DFT results

With r2SCAN on HSE06 geometries, we obtain for a nearest-neighbor Al_{Si}–H_{i} pair in α-quartz SiO2 (P3_221) (charge -1, spin 1/2, about C1 symmetry, nucleus: O with 2 Si at 1.60 to 1.61 Å, 2.34 Å from the atom with the most spin) (remark: this charge is never the stable one; in a test radical the isotropic part was over 25% off the all-electron value) a ¹⁷O hyperfine coupling (Axx + Ayy + Azz)/3 of -34.3 MHz and an axial component of the ¹⁷O hyperfine tensor, (A∥ − A_iso)/2 of -4.58 MHz.